Crystal, Symmetry, System, Method, Remark, Result, experiment
orthorhombic SnWO₅, "Amm2, no. 38", biaxially strained by +2% in the (010) plane, DFT (PBEsol), -, cell volume per atom 14.4 Å^3/atom, -
tetragonal La₂RuCuSb₄, "P4̄m2, no. 115", -, PET-OMat-S (machine-learned potential), -, K_0 64 GPa, -
rhombohedral In₃Ga₂P₅, "R3m, no. 160", [112̄0] axis strained uniaxially by -0.75%, DFT (PBEsol), -, avg. transverse strain ε_T 0.193 %, -
monoclinic Ni₃Cu₃Sn₂, "Pm, no. 6", -, optB88-vdW, -, density of states within about 0.2 eV of the Fermi energy 0.509 states/eV per atom, -
Cd5ZnS6, R3, -, HSE06@PBE, -, theoretical minimum direct band gap 2.248 eV, -
LiF, -, [001] axis strained uniaxially by +1.6%, DFT-LDA, -, lowest optical-branch frequency at the BZ center (negative for an imaginary mode) 299.9 cm⁻¹; mean high-frequency relative permittivity 2.116; direction-averaged n(0) 1.454; optical anisotropy Δn (n_e − n_o) 0.004, "unstrained LiF (Fm-3m): refractive index 1.39 (at 580 nm); unstrained LiF (cubic, Fm-3m): electronic permittivity 1.9"
tetragonal Ba₂ZrSnO₆, "P4/mmm, no. 123", "ε_biax = +2.4% in the (001) plane, all other strains zero", DFT (PBEsol), without LO-TO splitting, highest phonon wavenumber at q = 0 (without LO–TO splitting) 702 cm⁻¹, -
CuGaBTe4, I-4, -, MACE-MPA-0 (machine-learned potential), -, cell volume per atom 26.7 Å^3/atom, -